- cubic BaSr3O4 in Pm-3m, no. 221, As(O) center (next to 6 Sr), 1 of 16 replaced: r²SCAN energy of substitution 5.97 eV
- monoclinic In8AlGaP6Sb4 in C2, no. 5: HSE06 density 5.005 g/cm³, mean NN distance 2.600 Å, a 6.071 Å, b-axis length 30.39 Å, unit-cell parameter c 6.071 Å, β angle of the conventional unit cell 90.30 °
- rhombohedral LiLuTe2 in R-3m, no. 166, (11-20) face, t_film = 6.3 Å: HSE06 electron affinity (EA) 3.33 eV
- TaNb5As2P4 in P1, neutral P-on-Ta antisite, 48-atom cell: rev-vdW-DF2 calculated E_LUMO − E_HOMO 0.000 eV
- rhombohedral Ni3C, Cl(C) center, 1 of 8 replaced: r2SCAN+rVV10 energy of substitution 2.42 eV
- rhombohedral Y8Bi3SbTe4 in R-3m, no. 166, Br(Te) center (site 1 of 2), 1 of 8 replaced: r²SCAN a 8.835 Å, unit-cell parameter c 21.47 Å, mean dopant–neighbour distance over the 6 closest atoms 3.278 Å, relative change in volume per atom -0.167 %
- trigonal Bi2SbSe3 in P-3m1, no. 164, Bi(i)⁰ center, 36 atoms per supercell, pure elements as reference: PET-MAD-S 1.6+D3(BJ) (machine-learned potential) defect formation enthalpy ΔH_f 1.90 eV
- trigonal W2MoSe2Te4 in P3m1, no. 156, v(Mo)⁰ center, 36 atoms per supercell, pure elements as reference: PET-OMAD-S (machine-learned potential) (remark: doubtful: it includes the strain energy of another functional's geometry) defect formation enthalpy ΔH_f 2.64 eV
- HfCr2Al5 in C2/m, Y substituting for Hf, 1 in 4: MACE-MPA-0 (machine-learned potential) energy of substitution 0.25 eV
- cubic Cr6InSi in Pm-3, no. 200, v(In)⁰ center, periodic cell with 32 atoms: LDA DOS within ~0.4 eV of E_F 0.811 states/eV per atom
- PdGa3 in Cmcm, (100) surface, 8.5 Å film: HSE06 calculated energy band gap 0.00 eV
- trigonal Nb4WC2N3 in P3m1, no. 156: PBEsol C33 758.5 GPa, C44 168.3 GPa, Poisson's ratio (Voigt–Reuss–Hill average) 0.254
- tetragonal Pu2Rh2In in P4/mbm, no. 127: r²SCAN V/N 21.4 Å³ per atom
- orthorhombic SrMgAgAl2 in Imm2, no. 44, (010) face, t_film = 4.5 Å: AM05 (remark: doubtful: it includes the strain energy of another functional's geometry) surface energy per unit area 0.94 J/m^2
- Pt6Cu5Sb, film, in (001) orientation,, ~12 Å thick, indexed on the ordered crystal's axes, outermost Cu replaced by Ag: SOGGA calculated energy band gap 0.00 eV
- triclinic CsLiCdO2 in P-1, no. 2, (010) face, t_film = 11.2 Å: HSEsol ionisation energy 4.39 eV